Compound; Space group; Functional; Result
O3 Os1 Ra1; P63/mmc, hexagonal; r2SCAN meta-GGA; "number of electrons in occupied 5d states per Os atom 5.8; EF-referenced center of mass of the occupied Os 5d partial DOS -4.24 eV; number of electrons in occupied 2p states per O atom 5.0; EF-referenced center of mass of the occupied O 2p partial DOS -5.03 eV"
Tl2GeBrCl3; I4mm; r2SCAN+rVV10; "number of electrons in occupied 6s states per Tl atom 2.0; VBM-referenced center of mass of the occupied Tl 6s partial DOS -5.14 eV; number of electrons in occupied 6p states per Tl atom 0.7; number of electrons in occupied 4s states per Ge atom 1.9; VBM-referenced center of mass of the occupied Ge 4s partial DOS -6.84 eV; number of electrons in occupied 4p states per Ge atom 1.6"
Bi3 Sc10 Sn3; P-62m, hexagonal; r2SCAN meta-GGA; "number of electrons in occupied 3d states per Sc atom 1.9; EF-referenced center of mass of the occupied Sc 3d partial DOS -1.56 eV; number of electrons in occupied 5s states per Sn atom 1.4; EF-referenced center of mass of the occupied Sn 5s partial DOS -7.85 eV; number of electrons in occupied 5p states per Sn atom 3.4; EF-referenced center of mass of the occupied Sn 5p partial DOS -2.47 eV"
F6 Ge1 K1 Na1; Pnma, orthorhombic; r2SCAN meta-GGA; "number of electrons in occupied 3p states per K atom 6.0; VBM-referenced center of mass of the occupied K 3p partial DOS -8.73 eV; number of electrons in occupied 4s states per Ge atom 0.5; VBM-referenced center of mass of the occupied Ge 4s partial DOS -6.11 eV; number of electrons in occupied 4p states per Ge atom 0.7; VBM-referenced center of mass of the occupied Ge 4p partial DOS -3.41 eV"
Ag2Mo2O7; C2/m; r2SCAN meta-GGA; "number of electrons in occupied 4d states per Ag atom 9.8; VBM-referenced center of mass of the occupied Ag 4d partial DOS -1.31 eV; number of electrons in occupied 4d states per Mo atom 3.4; VBM-referenced center of mass of the occupied Mo 4d partial DOS -5.05 eV; number of electrons in occupied 2p states per O atom 4.8; VBM-referenced center of mass of the occupied O 2p partial DOS -3.62 eV"
C12H21NO; P21, monoclinic; r2SCAN+rVV10; "number of electrons in occupied 2p states per N atom 3.5; VBM-referenced center of mass of the occupied N 2p partial DOS -3.98 eV"
Mg1 Ni1 O6 Te2; C2/c, monoclinic; r2SCAN+U; "number of electrons in occupied 2p states per O atom 5.1; VBM-referenced center of mass of the occupied O 2p partial DOS -3.06 eV"
Hf4C2BiAs; P-6m2; r2SCAN meta-GGA; "number of electrons in occupied 5d states per Hf atom 3.0; number of electrons in occupied 2p states per C atom 3.4; EF-referenced center of mass of the occupied C 2p partial DOS -3.66 eV; number of electrons in occupied 6s states per Bi atom 1.7; EF-referenced center of mass of the occupied Bi 6s partial DOS -11.81 eV; number of electrons in occupied 6p states per Bi atom 3.4"
Ru2Ir; Pnma; r2SCAN meta-GGA; "number of electrons in occupied 4d states per Ru atom 7.2; EF-referenced center of mass of the occupied Ru 4d partial DOS -3.45 eV; number of electrons in occupied 5d states per Ir atom 7.8; EF-referenced center of mass of the occupied Ir 5d partial DOS -4.11 eV"
Ba2 Pb1 Pu1 S5; Cmc21, orthorhombic; r2SCAN+rVV10; "number of electrons in occupied 5f states per Pu atom 5.1; EF-referenced center of mass of the occupied Pu 5f partial DOS -1.59 eV; number of electrons in occupied 3p states per S atom 4.9; EF-referenced center of mass of the occupied S 3p partial DOS -2.51 eV"
C12H16N6NiO2S2; P-1, triclinic; r2SCAN+rVV10; "number of electrons in occupied 2p states per N atom 3.5; VBM-referenced center of mass of the occupied N 2p partial DOS -4.35 eV; number of electrons in occupied 1s states per H atom 0.6; VBM-referenced center of mass of the occupied H 1s partial DOS -6.14 eV; number of electrons in occupied 3p states per S atom 4.3; VBM-referenced center of mass of the occupied S 3p partial DOS -1.83 eV"
C1 Si1 V2; P63/mmc, hexagonal; r2SCAN meta-GGA; "number of electrons in occupied 3d states per V atom 4.0; EF-referenced center of mass of the occupied V 3d partial DOS -2.95 eV; number of electrons in occupied 3p states per Si atom 2.8; EF-referenced center of mass of the occupied Si 3p partial DOS -4.11 eV; number of electrons in occupied 2p states per C atom 3.3; EF-referenced center of mass of the occupied C 2p partial DOS -4.74 eV"
cobaltite (CoAsS); -; r2SCAN meta-GGA; "number of electrons in occupied 3p states per S atom 4.4; VBM-referenced center of mass of the occupied S 3p partial DOS -4.10 eV"
NaVO2; C2/m; r2SCAN+U; "number of electrons in occupied 3d states per V atom 3.1; VBM-referenced center of mass of the occupied V 3d partial DOS -2.47 eV; number of electrons in occupied 2p states per O atom 5.1; VBM-referenced center of mass of the occupied O 2p partial DOS -4.23 eV"
Ag1 Ba1 Mg1; P-62m, hexagonal; r2SCAN meta-GGA; "number of electrons in occupied 5p states per Ba atom 6.0; EF-referenced center of mass of the occupied Ba 5p partial DOS -14.13 eV; number of electrons in occupied 4d states per Ag atom 9.9; EF-referenced center of mass of the occupied Ag 4d partial DOS -5.01 eV"
Ag4 Rh1 Y5; P4/mmm, tetragonal; r2SCAN meta-GGA; "number of electrons in occupied 4d states per Y atom 2.1; EF-referenced center of mass of the occupied Y 4d partial DOS -2.00 eV; number of electrons in occupied 4d states per Rh atom 8.4; EF-referenced center of mass of the occupied Rh 4d partial DOS -2.35 eV; number of electrons in occupied 4d states per Ag atom 9.7; EF-referenced center of mass of the occupied Ag 4d partial DOS -5.28 eV"
Au1 Ba6 P2; C2/m, monoclinic; r2SCAN+rVV10; "number of electrons in occupied 5p states per Ba atom 6.0; EF-referenced center of mass of the occupied Ba 5p partial DOS -14.36 eV; number of electrons in occupied 5d states per Au atom 9.8; EF-referenced center of mass of the occupied Au 5d partial DOS -4.92 eV; number of electrons in occupied 3p states per P atom 5.0; EF-referenced center of mass of the occupied P 3p partial DOS -1.95 eV"
Co2 O24 P6 Ti3 V1; P1, triclinic; r2SCAN+U; "number of electrons in occupied 3d states per Co atom 7.2; VBM-referenced center of mass of the occupied Co 3d partial DOS -4.22 eV; number of electrons in occupied 3d states per Ti atom 1.9; VBM-referenced center of mass of the occupied Ti 3d partial DOS -5.82 eV; number of electrons in occupied 3d states per V atom 3.1; VBM-referenced center of mass of the occupied V 3d partial DOS -2.97 eV"
Ba2 Ge1 Si2; C2/m, monoclinic; r2SCAN meta-GGA; "number of electrons in occupied 3p states per Si atom 3.3; EF-referenced center of mass of the occupied Si 3p partial DOS -2.54 eV"
La2 Pd1 Rh4 Sn3; P-4m2, tetragonal; r2SCAN meta-GGA; "number of electrons in occupied 4d states per Pd atom 9.3; EF-referenced center of mass of the occupied Pd 4d partial DOS -2.84 eV; number of electrons in occupied 5s states per Sn atom 1.3; EF-referenced center of mass of the occupied Sn 5s partial DOS -7.89 eV; number of electrons in occupied 5p states per Sn atom 2.6; EF-referenced center of mass of the occupied Sn 5p partial DOS -3.05 eV"
Ni2 Pd8 Zn1; C2/m, monoclinic; r2SCAN meta-GGA; "number of electrons in occupied 3d states per Ni atom 8.6; EF-referenced center of mass of the occupied Ni 3d partial DOS -2.30 eV; number of electrons in occupied 4d states per Pd atom 9.4; EF-referenced center of mass of the occupied Pd 4d partial DOS -2.74 eV; number of electrons in occupied 3d states per Zn atom 10; EF-referenced center of mass of the occupied Zn 3d partial DOS -7.02 eV"
Ba6 In1 Zn2; Immm, orthorhombic; r2SCAN meta-GGA; "number of electrons in occupied 5p states per Ba atom 6.0; EF-referenced center of mass of the occupied Ba 5p partial DOS -14.49 eV; number of electrons in occupied 3d states per Zn atom 10; EF-referenced center of mass of the occupied Zn 3d partial DOS -7.25 eV; number of electrons in occupied 5s states per In atom 1.7; EF-referenced center of mass of the occupied In 5s partial DOS -4.82 eV"
TaNbGe4; C2/m; r2SCAN meta-GGA; "number of electrons in occupied 4p states per Ge atom 2.6; EF-referenced center of mass of the occupied Ge 4p partial DOS -3.46 eV"
As4 Li7 Sb1; C2/c, monoclinic; r2SCAN meta-GGA; "number of electrons in occupied 5s states per Sb atom 1.4; VBM-referenced center of mass of the occupied Sb 5s partial DOS -10.21 eV; number of electrons in occupied 5p states per Sb atom 2.9; number of electrons in occupied 4s states per As atom 1.7; VBM-referenced center of mass of the occupied As 4s partial DOS -9.89 eV; number of electrons in occupied 4p states per As atom 4.5"
C10H10F6N2PPd; P-1, triclinic; r2SCAN+rVV10; "number of electrons in occupied 2p states per C atom 2.8; VBM-referenced center of mass of the occupied C 2p partial DOS -5.52 eV; number of electrons in occupied 3p states per P atom 0.8; VBM-referenced center of mass of the occupied P 3p partial DOS -8.58 eV; number of electrons in occupied 2p states per F atom 5.6; VBM-referenced center of mass of the occupied F 2p partial DOS -5.45 eV"
Ag2 Cl6 Na1 Ni1; P1, triclinic; r2SCAN+U; "number of electrons in occupied 4d states per Ag atom 9.7; VBM-referenced center of mass of the occupied Ag 4d partial DOS -2.70 eV; number of electrons in occupied 3d states per Ni atom 8.3; VBM-referenced center of mass of the occupied Ni 3d partial DOS -3.94 eV; number of electrons in occupied 3p states per Cl atom 5.6; VBM-referenced center of mass of the occupied Cl 3p partial DOS -2.75 eV"
In1 Ni2 Sn2; Pmmn, orthorhombic; r2SCAN meta-GGA; "number of electrons in occupied 5s states per Sn atom 1.4; EF-referenced center of mass of the occupied Sn 5s partial DOS -8.10 eV; number of electrons in occupied 5p states per Sn atom 2.7; EF-referenced center of mass of the occupied Sn 5p partial DOS -4.13 eV"
C13H18N2O6; P-1, triclinic; r2SCAN+rVV10; "number of electrons in occupied 2p states per C atom 2.6; VBM-referenced center of mass of the occupied C 2p partial DOS -5.28 eV; number of electrons in occupied 1s states per H atom 0.6; VBM-referenced center of mass of the occupied H 1s partial DOS -6.17 eV; number of electrons in occupied 2p states per O atom 4.7; VBM-referenced center of mass of the occupied O 2p partial DOS -4.20 eV"
Ca2RhZn; Amm2; r2SCAN meta-GGA; "number of electrons in occupied 4d states per Rh atom 9.0; EF-referenced center of mass of the occupied Rh 4d partial DOS -1.77 eV; number of electrons in occupied 3d states per Zn atom 10; EF-referenced center of mass of the occupied Zn 3d partial DOS -7.32 eV"
Mn1 Ru1 Si1 Ti1; F-43m, cubic; r2SCAN meta-GGA; "number of electrons in occupied 3d states per Ti atom 2.9; EF-referenced center of mass of the occupied Ti 3d partial DOS -2.59 eV; number of electrons in occupied 3d states per Mn atom 6.0; EF-referenced center of mass of the occupied Mn 3d partial DOS -1.93 eV; number of electrons in occupied 4d states per Ru atom 7.5; EF-referenced center of mass of the occupied Ru 4d partial DOS -3.23 eV"
BaPdRuO6; P312; r2SCAN meta-GGA; "number of electrons in occupied 2p states per O atom 4.9; EF-referenced center of mass of the occupied O 2p partial DOS -3.41 eV"
Ir1 Ta8; I4/mmm, tetragonal; r2SCAN meta-GGA; "number of electrons in occupied 5d states per Ta atom 4.0; EF-referenced center of mass of the occupied Ta 5d partial DOS -1.95 eV; number of electrons in occupied 5d states per Ir atom 7.8; EF-referenced center of mass of the occupied Ir 5d partial DOS -3.54 eV"